With HSEsol, we obtain for a (100) slab of silver zinc phosphate (AgZnPO4) (space group I-4, no. 82) (slab thickness = 7.7 Å) a CBM depth below vacuum of 4.21 eV.
Calculations on a (110)-oriented film of CoCaLiH6 (around 9 Å in thickness) with DFT (PBEsol) yield a CBM depth below vacuum of 2.99 eV.